{"compound": "non-crystalline In–Ga–Zn oxide with [In]:[Ga]:[Zn] = 1:4:1", "system": "O atom (bonded to 1 In and 2 Ga; 3.01 Å from the defect) at an O vacancy holding two H (charge +2; as one H on metal and a hydroxyl; the missing O was bonded to 1 In, 1 Ga and 1 Zn; nearest metals Ga at 2.0 Å, In at 2.2 Å, Zn at 2.2 Å, Ga at 3.2 Å and Ga at 3.8 Å)", "method": "HSE06 on r²SCAN geometries", "remark": "such values missed their lab check; a learned potential made the glass", "NQCC C_Q for ¹⁷O [MHz]": 5.37}
{"compound": "N_O point defect close to the interface of amorphous SiO2 on amorphous InGaZnO4", "system": "site in the amorphous SiO2 film, 5.5 Å off interface 1, CN = 2 (Si)", "method": "HSE06 hybrid DFT", "remark": "one site in one model", "net magnetic moment (spin only) in charge state +4 [μ_B]": 1, "distance from the N atom to its nearest bonded neighbor, O, in the +4 charge state [angstrom]": 1.137, "atomic charge of N in the intrinsic atomic orbital basis, charge state +4 [e]": 0.10, "largest local magnetic moment by Hirshfeld analysis, on N, charge state +4 [μ_B]": 0.62}
{"compound": "atomic Cl adsorbed on Co/Si-terminated CoSi(100) precovered with 2.6 acac per nm²", "system": "1.56 nm² cell, acac: acetylacetonate", "method": "rev-vdW-DF2", "minimum bond length from adsorbed-species chlorine to surface silicon [angstrom]": 2.29, "minimum bond length from adsorbed-species chlorine to surface cobalt [angstrom]": 2.42}
{"compound": "Si(100)-(2×1), with one H on each dimer atom, then modified (H replaced by Br: 0.8 per nm²)", "system": "recoil ejection of SiBr from the surface, kick along the outward normal to the group SiBr as a whole, which has 3 Si-Si bonds to the surface and whose Si lies 2.08 Å below the highest atom, 1.18 nm² cell at 0 K", "method": "r2SCAN meta-GGA", "mean length of the Si-Si bonds anchoring it to the surface, before the kick [angstrom]": 2.37, "intra-group Si-Br bond length in the unkicked structure [angstrom]": 2.25, "initial net Bader charge of the group [e]": -0.22}
{"compound": "amorphous GaZnO_x (Ga/Zn = 5/1)", "system": "O atom (bonded to 3 Ga at 1.88 to 2.00 Å), quenched sample no. 8, free of defects", "method": "HSE06 on r²SCAN geometries", "remark": "such values missed their lab check; a learned potential made the glass", "NQCC C_Q for ¹⁷O [MHz]": 5.02}
{"compound": "acetylacetone (enol) adsorbed on chlorinated α-Al2O3(0001), with 5.1 terminal Cl and 5.1 bridging OH per nm²", "system": "molecularly adsorbed at 0.73 per nm²", "method": "HSE06-D3//r²SCAN+rVV10", "remark": "not checked against measurements", "binding energy to the surface (negative if bound) [eV]": -1.09}
{"compound": "reaction Ti(NH2)Cp2* → TiCp2* + NH2* on N/Ti-terminated TiN(100)", "method": "optB88-vdW//rev-vdW-DF2", "remark": "this method puts whole depositions too far uphill", "energy change of the surface reaction, each species adsorbed on its own [eV]": 1.35}
{"compound": "iridium", "space_group": "Fm-3m", "system": "free-standing 3.95 nm thick (110) film, 29-layer slab at 300 K, current in the [1-10] direction", "method": "PBEsol on rescaled r²SCAN geometries", "remark": "not checked against measurements; a lower magnetic state may have been missed", "Sharvin conductance per width GSh/W at a Fermi-level offset of -0.2 eV [G₀/nm]": 77.4, "Sharvin conductance per width GSh/W at a Fermi-level offset of -0.1 eV [G₀/nm]": 78.0, "Sharvin conductance per width GSh/W at a Fermi-level offset of +0.1 eV [G₀/nm]": 82.0, "Sharvin conductance per width GSh/W at a Fermi-level offset of +0.2 eV [G₀/nm]": 84.3}
{"compound": "amorphous GaZnO_x (Ga/Zn = 1/1)", "system": "O atom (bonded to 1 Ga and 2 Zn; 2.78 Å from the defect) at an O vacancy holding two H (charge +2; as one H on metal and a hydroxyl; the missing O was bonded to 1 Ga and 2 Zn; nearest metals Ga at 1.7 Å, Zn at 2.1 Å, Zn at 2.1 Å, Zn at 2.9 Å and Zn at 3.8 Å)", "method": "HSE06 on r²SCAN geometries", "remark": "such values missed their lab check; a learned potential made the glass", "NQCC C_Q for ¹⁷O [MHz]": 5.48}
{"compound": "clean C54-TiSi2(001)", "system": "C atom (in C5H5; bonded to H and 2 C, and to Ti of the surface; one of 5 alike) of reacted HfCp(NMe2)3 (split into C6H18HfN3 (on Si and Ti) and C5H5 (on Ti)), surface concentration Γ = 0.64 nm⁻²", "method": "RPBE ΔSCF on r²SCAN+rVV10 geometries", "remark": "its lab check passed, but had no case like this; the thin slab distorts; the surface is metastable, as it has a lower form; other products may be lower", "C 1s core-level binding energy (CLBE, Fermi-level reference, aligned to one measured peak) [eV]": 284.44}
{"compound": "F_O defect in amorphous Ga2O3", "method": "r2SCAN meta-GGA", "remark": "a learned potential made the glass; not checked against measurements; a lower hop is often missed; one hop doesn't show how mobile it is", "site-to-site σ of the lowest single-hop barrier, F moving in charge state +1 [eV]": 0.65}
{"compound": "reaction Si3H8* → SiH3SiH2* + SiH3* on Si-terminated IrSi(011) (axes b < a < c) precovered with 4.4 PF3 per nm²", "system": "lateral cell area: 1.57 nm²", "method": "harmonic transition-state theory on rev-vdW-DF2", "remark": "this method missed its lab check on clean surfaces' barriers; the surface itself rearranges; a bond is so stretched that an adsorbate may be little more than its pieces; an adsorbed state may be short-lived; further bonds break past the saddle", "common logarithm of the rate constant of the back reaction in s⁻¹ per site, at 300 °C and unit coverages": -7.0}